Calculated properties

Crystal; Symmetry; Theory; Result
ThH2Po; Pmmn; r2SCAN; "shortest Th–H bond length 2.32 Å; shortest H–Po bond length 2.95 Å"
SrAu₃Ga₄; No. 123; r2SCAN; "shortest Au–Ga bond length 2.62 Å; shortest Sr–Au bond length 3.40 Å"
MgPd₁₂In₃; No. 123; r2SCAN; "shortest Mg–Pd bond length 2.78 Å; first-neighbor distance r(Pd–Pd) 2.78 Å; shortest Pd–In bond length 2.82 Å"
MoPd₉Ag₂; No. 123; r2SCAN; "shortest Mo–Pd bond length 2.71 Å; first-neighbor distance r(Pd–Pd) 2.71 Å; shortest Pd–Ag bond length 2.78 Å"
Ca₃Au₄Sb₂; No. 12; r2SCAN; "shortest Au–Sb bond length 2.69 Å; first-neighbor distance r(Au–Au) 2.70 Å; shortest Ca–Au bond length 3.26 Å"
LiMg₂InTe₄; No. 121; r2SCAN+rVV10; "shortest Li–Te bond length 2.75 Å; shortest Mg–Te bond length 2.79 Å; shortest In–Te bond length 2.80 Å"
C₂H₆S₂; No. 14; r2SCAN+rVV10; "shortest C–H bond length 1.09 Å; shortest C–S bond length 1.81 Å"
BaPbI; No. 166; r2SCAN+rVV10; "first-neighbor distance r(Pb–Pb) 3.12 Å; shortest Ba–I bond length 3.41 Å"
ThMgPd2Ge2; P-3m1; r2SCAN; "shortest Pd–Ge bond length 2.53 Å; shortest Mg–Pd bond length 2.79 Å; shortest Th–Ge bond length 3.13 Å"
CaTbInBr6; P-31c; r2SCAN+rVV10; "shortest Tb–Br bond length 2.81 Å; shortest Ca–Br bond length 2.88 Å; shortest In–Br bond length 3.25 Å"
Zr₄FeCo₃; No. 139; r2SCAN; "shortest Zr–Co bond length 2.77 Å; shortest Zr–Fe bond length 2.77 Å"
NbNiRhZn; No. 119; r2SCAN; "shortest Nb–Ni bond length 2.66 Å; shortest Nb–Rh bond length 2.66 Å; shortest Ni–Zn bond length 2.66 Å"
C6H4O2NI; P21; r2SCAN+rVV10; "shortest C–H bond length 1.08 Å; shortest O–N bond length 1.22 Å; first-neighbor distance r(C–C) 1.38 Å; shortest C–I bond length 2.10 Å"
YGaTe₂; No. 166; r2SCAN+rVV10; "shortest Y–Te bond length 3.09 Å; shortest Ga–Te bond length 3.18 Å"
MgPtCuGa; No. 216; r2SCAN; "shortest Mg–Cu bond length 2.66 Å; shortest Mg–Pt bond length 2.66 Å; shortest Pt–Ga bond length 2.66 Å"
Cs₂LiRuH₆; No. 164; r2SCAN; "shortest Ru–H bond length 1.73 Å; shortest Li–H bond length 2.01 Å; shortest Cs–H bond length 3.19 Å"
Ag₂Te₂Se₃; No. 2; r2SCAN+rVV10; "shortest Ag–Se bond length 2.55 Å; shortest Te–Se bond length 2.75 Å"
Ti4FePd3; P4/mmm; r2SCAN; "shortest Ti–Fe bond length 2.54 Å; shortest Ti–Pd bond length 2.75 Å"
Mg₅ZnSn; No. 123; r2SCAN; "shortest Mg–Zn bond length 2.74 Å; first-neighbor distance r(Mg–Mg) 2.97 Å; shortest Mg–Sn bond length 3.11 Å"
Hf₄Bi₂AsP; No. 164; r2SCAN; "shortest Hf–P bond length 2.58 Å; shortest Hf–As bond length 2.65 Å; shortest Hf–Bi bond length 2.99 Å"
C₁₄H₁₄IN₃; No. 2; r2SCAN+rVV10; "shortest C–H bond length 1.08 Å; shortest C–N bond length 1.33 Å; first-neighbor distance r(C–C) 1.37 Å; shortest H–I bond length 2.94 Å"
hexagonal RbNiF3; P63/mmc; r2SCAN+U; "shortest Ni–F bond length 2.01 Å; shortest Rb–F bond length 2.91 Å"
K₃TeO₄F; No. 215; r2SCAN; "shortest Te–O bond length 1.82 Å; shortest K–O bond length 2.73 Å; shortest K–F bond length 2.83 Å"
Sr₃Al₂HfO₈; No. 164; r2SCAN; "shortest Al–O bond length 1.69 Å; shortest Hf–O bond length 2.06 Å; shortest Sr–O bond length 2.25 Å"